Simulation summary

crystal & system & method & remark & electric quadrupole coupling constant C_Q of the O-17 nucleus [MHz] \\
\hline
amorphous InGaZnO4 of low density (5.24 g/cm³) & O atom (bonded to 2 In and 1 Ga; to 3 In and 1 Ga without the defect; 2.87 Å from the defect) at an O vacancy holding one H (charge -1; as H on metal; the missing O was bonded to 2 In and 1 Ga; nearest metals In at 1.6 Å, In at 2.0 Å, In at 2.9 Å, In at 3.5 Å and Ga at 3.5 Å) & HSE06 on r²SCAN geometries & such values missed their lab check; a learned potential made the glass; metals trap two of the electrons, and in HSE06 such forms are almost never as stable as charge +1 & 4.69 \\